First-principles data

NiSi2 (space group Fm-3m), dilute Sb solute
functional: r2SCAN meta-GGA
heat of solution of Sb: 1.98 eV
heat of solution of Sb at saturation: 1.98 eV
change of volume by one atom of Sb: 14.4 Å³
excess of the heat at saturation over that from the element: 0.00 eV